r²SCAN+rVV10 run on NaLi2CeBi2 [P-3m1] finished: Ce 5d electron count per atom (filled states) = 1.9, Ce 4f electron count per atom (filled states) = 1.2, Ce 4f-band center vs. VBM (occupied states) = -0.26 eV, Bi 6s electron count per atom (filled states) = 1.7, Bi 6s-band center vs. VBM (occupied states) = -10.36 eV, Bi 6p electron count per atom (filled states) = 4.3
r²SCAN+rVV10 run on RbEuAsS3 [P21/c] finished: Rb 4p electron count per atom (filled states) = 6.0, Rb 4p-band center vs. VBM (occupied states) = -12.37 eV, Eu 5d electron count per atom (filled states) = 1.4, Eu 4f electron count per atom (filled states) = 6.9, Eu 4f-band center vs. VBM (occupied states) = -0.11 eV, As 4s electron count per atom (filled states) = 1.7
r²SCAN+U run on Rb2PuO3 [C2/m] finished: Rb 4p electron count per atom (filled states) = 5.9, Rb 4p-band center vs. VBM (occupied states) = -11.06 eV, Pu 6d electron count per atom (filled states) = 1.5, Pu 6d-band center vs. VBM (occupied states) = -3.13 eV, Pu 5f electron count per atom (filled states) = 4.8, Pu 5f-band center vs. VBM (occupied states) = -1.51 eV
r²SCAN+rVV10 run on Rb3Ca2PaS6 [C2/m] finished: Rb 4p electron count per atom (filled states) = 6.0, Rb 4p-band center vs. VBM (occupied states) = -9.84 eV, Pa 6d electron count per atom (filled states) = 2.8, Pa 5f electron count per atom (filled states) = 1.7, Pa 5f-band center vs. VBM (occupied states) = -0.60 eV, S 3p electron count per atom (filled states) = 5.0
DFT (r2SCAN) run on Y2Ir4ZnGe3 [P-4m2] finished: Y 4d electron count per atom (filled states) = 2.0, EF-referenced center of mass of the occupied Y 4d partial DOS = -2.96 eV, Ir 5d electron count per atom (filled states) = 8.2, EF-referenced center of mass of the occupied Ir 5d partial DOS = -3.05 eV, Zn 3d electron count per atom (filled states) = 9.9, EF-referenced center of mass of the occupied Zn 3d partial DOS = -7.50 eV
DFT (r2SCAN) run on Ca2RhVO6 [P2_1/c] finished: Rh 4d electron count per atom (filled states) = 7.2, Rh 4d-band center vs. VBM (occupied states) = -2.84 eV, V 3d electron count per atom (filled states) = 2.9, V 3d-band center vs. VBM (occupied states) = -4.70 eV, O 2p electron count per atom (filled states) = 5.0, O 2p-band center vs. VBM (occupied states) = -3.69 eV
r²SCAN+rVV10 run on V2S9 [C2/c] finished: V 3d electron count per atom (filled states) = 3.9, V 3d-band center vs. VBM (occupied states) = -2.14 eV, S 3p electron count per atom (filled states) = 4.2, S 3p-band center vs. VBM (occupied states) = -3.71 eV
r²SCAN+rVV10 run on C12H11Cl2N3Zn [P-1] finished: Zn 3d electron count per atom (filled states) = 10, Zn 3d-band center vs. VBM (occupied states) = -6.16 eV, C 2p electron count per atom (filled states) = 2.7, C 2p-band center vs. VBM (occupied states) = -5.55 eV, N 2p electron count per atom (filled states) = 3.7, N 2p-band center vs. VBM (occupied states) = -5.63 eV
DFT (r2SCAN) run on SrCa2Zn [P4mm] finished: Zn 3d electron count per atom (filled states) = 10, EF-referenced center of mass of the occupied Zn 3d partial DOS = -7.11 eV
DFT (r2SCAN) run on Bi2ZnO6 [P-31m] finished: O 2p electron count per atom (filled states) = 5.0, O 2p-band center vs. VBM (occupied states) = -2.10 eV
r²SCAN+rVV10 run on C4H6CdN8S2 [P2_1/c] finished: Cd 4d electron count per atom (filled states) = 10, Cd 4d-band center vs. VBM (occupied states) = -7.43 eV, C 2p electron count per atom (filled states) = 2.7, C 2p-band center vs. VBM (occupied states) = -6.06 eV, N 2p electron count per atom (filled states) = 3.1, N 2p-band center vs. VBM (occupied states) = -5.16 eV
r²SCAN+rVV10 run on NaCdInBr4 [P21/m] finished: Cd 4d electron count per atom (filled states) = 10, Cd 4d-band center vs. VBM (occupied states) = -7.96 eV, In 5s electron count per atom (filled states) = 1.9, In 5s-band center vs. VBM (occupied states) = -2.23 eV, In 5p electron count per atom (filled states) = 0.8, Br 4p electron count per atom (filled states) = 5.6
DFT (r2SCAN) run on TaV [Cmcm] finished: Ta 5d electron count per atom (filled states) = 4.1, EF-referenced center of mass of the occupied Ta 5d partial DOS = -1.66 eV, V 3d electron count per atom (filled states) = 4.0, EF-referenced center of mass of the occupied V 3d partial DOS = -1.28 eV
DFT (r2SCAN) run on Ca2NiRh3Sb4 [P-4m2] finished: Sb 5p electron count per atom (filled states) = 3.6, EF-referenced center of mass of the occupied Sb 5p partial DOS = -3.81 eV
DFT (r2SCAN) run on Mg5GaSn6 [Cmmm] finished: Sn 5p electron count per atom (filled states) = 3.1, EF-referenced center of mass of the occupied Sn 5p partial DOS = -3.12 eV
r²SCAN+rVV10 run on CsPb2GaCl8 [P-1] finished: Cs 5p electron count per atom (filled states) = 6.0, Cs 5p-band center vs. VBM (occupied states) = -6.17 eV, Pb 6s electron count per atom (filled states) = 2.0, Pb 6s-band center vs. VBM (occupied states) = -5.83 eV, Pb 6p electron count per atom (filled states) = 1.2, Ga 4s electron count per atom (filled states) = 0.9
DFT (r2SCAN) run on ScFeGe [P-62m] finished: Ge 4p electron count per atom (filled states) = 3.5, EF-referenced center of mass of the occupied Ge 4p partial DOS = -2.92 eV
DFT (r2SCAN) run on MgTi2Mo [P4/mmm] finished: Ti 3d electron count per atom (filled states) = 2.9, EF-referenced center of mass of the occupied Ti 3d partial DOS = -1.42 eV, Mo 4d electron count per atom (filled states) = 5.6, EF-referenced center of mass of the occupied Mo 4d partial DOS = -1.88 eV
r²SCAN+U run on Ba4YPu3O12 [P-1] finished: Ba 5p electron count per atom (filled states) = 5.9, Ba 5p-band center vs. VBM (occupied states) = -12.14 eV, Y 4d electron count per atom (filled states) = 1.2, Y 4d-band center vs. VBM (occupied states) = -3.17 eV, Pu 6d electron count per atom (filled states) = 1.5, Pu 6d-band center vs. VBM (occupied states) = -3.66 eV
DFT (r2SCAN) run on SrPd2Al2 [I4/mmm] finished: Pd 4d electron count per atom (filled states) = 9.4, EF-referenced center of mass of the occupied Pd 4d partial DOS = -3.61 eV, Al 3p electron count per atom (filled states) = 2.2, EF-referenced center of mass of the occupied Al 3p partial DOS = -3.18 eV
DFT (r2SCAN) run on Sc5Si2Te2 [Cmce] finished: Sc 3d electron count per atom (filled states) = 2.0, EF-referenced center of mass of the occupied Sc 3d partial DOS = -2.10 eV, Si 3p electron count per atom (filled states) = 3.3, EF-referenced center of mass of the occupied Si 3p partial DOS = -2.83 eV, Te 5s electron count per atom (filled states) = 1.7, EF-referenced center of mass of the occupied Te 5s partial DOS = -12.72 eV
r²SCAN+rVV10 run on As2TeSe2 [R3m] finished: As 4s electron count per atom (filled states) = 1.9, As 4s-band center vs. VBM (occupied states) = -10.47 eV, As 4p electron count per atom (filled states) = 2.8, Te 5s electron count per atom (filled states) = 1.9, Te 5s-band center vs. VBM (occupied states) = -11.17 eV, Te 5p electron count per atom (filled states) = 4.0
DFT (r2SCAN) run on CuPdSnS4 [Imma] finished: Cu 3d electron count per atom (filled states) = 9.7, EF-referenced center of mass of the occupied Cu 3d partial DOS = -2.58 eV, Pd 4d electron count per atom (filled states) = 8.7, EF-referenced center of mass of the occupied Pd 4d partial DOS = -3.97 eV, Sn 5s electron count per atom (filled states) = 1.2, EF-referenced center of mass of the occupied Sn 5s partial DOS = -8.84 eV
r²SCAN+rVV10 run on Na2CuNbS4 [P-42m] finished: Cu 3d electron count per atom (filled states) = 9.6, Cu 3d-band center vs. VBM (occupied states) = -1.67 eV, Nb 4d electron count per atom (filled states) = 4.0, S 3p electron count per atom (filled states) = 4.8, S 3p-band center vs. VBM (occupied states) = -2.31 eV
DFT (r2SCAN) run on Ba3Pd7Ga2 [R-3m] finished: Ga 4p electron count per atom (filled states) = 2.2, EF-referenced center of mass of the occupied Ga 4p partial DOS = -3.34 eV
r²SCAN+rVV10 run on C21H14N2O [P2_1] finished: N 2p electron count per atom (filled states) = 3.6, N 2p-band center vs. VBM (occupied states) = -6.09 eV
r²SCAN+rVV10 run on Ba2CrTe3 [Pnma] finished: Ba 5p electron count per atom (filled states) = 6.0, EF-referenced center of mass of the occupied Ba 5p partial DOS = -13.58 eV, Cr 3d electron count per atom (filled states) = 4.9, EF-referenced center of mass of the occupied Cr 3d partial DOS = -1.73 eV, Te 5s electron count per atom (filled states) = 1.8, EF-referenced center of mass of the occupied Te 5s partial DOS = -10.71 eV
r²SCAN+rVV10 run on Ca(NH3)2Cl2 [Imma] finished: N 2p electron count per atom (filled states) = 4.4, N 2p-band center vs. VBM (occupied states) = -3.77 eV, H 1s electron count per atom (filled states) = 0.5, H 1s-band center vs. VBM (occupied states) = -5.37 eV, Cl 3p electron count per atom (filled states) = 5.8, Cl 3p-band center vs. VBM (occupied states) = -1.04 eV
r²SCAN+rVV10 run on RbBaGaTe3 [Cmcm] finished: Rb 4p electron count per atom (filled states) = 6.0, Rb 4p-band center vs. VBM (occupied states) = -11.01 eV, Ba 5p electron count per atom (filled states) = 6.0, Ba 5p-band center vs. VBM (occupied states) = -12.93 eV, Ga 4s electron count per atom (filled states) = 1.2, Ga 4s-band center vs. VBM (occupied states) = -6.49 eV
DFT (r2SCAN) run on Hf3NiRhPdAl3 [P-6] finished: Hf 5d electron count per atom (filled states) = 3.0, EF-referenced center of mass of the occupied Hf 5d partial DOS = -2.62 eV, Ni 3d electron count per atom (filled states) = 8.9, EF-referenced center of mass of the occupied Ni 3d partial DOS = -2.28 eV, Rh 4d electron count per atom (filled states) = 8.2, EF-referenced center of mass of the occupied Rh 4d partial DOS = -3.32 eV
DFT (r2SCAN) run on Y2Ni2Ga [Immm] finished: Y 4d electron count per atom (filled states) = 2.1, EF-referenced center of mass of the occupied Y 4d partial DOS = -2.22 eV, Ni 3d electron count per atom (filled states) = 8.9, EF-referenced center of mass of the occupied Ni 3d partial DOS = -1.96 eV, Ga 4s electron count per atom (filled states) = 1.2, EF-referenced center of mass of the occupied Ga 4s partial DOS = -6.90 eV
r²SCAN+U run on K3Zn2MnF9 [P4/mmm] finished: K 3p electron count per atom (filled states) = 6.0, K 3p-band center vs. VBM (occupied states) = -12.64 eV, Zn 3d electron count per atom (filled states) = 10, Zn 3d-band center vs. VBM (occupied states) = -5.02 eV, Mn 3d electron count per atom (filled states) = 5.2, Mn 3d-band center vs. VBM (occupied states) = -1.79 eV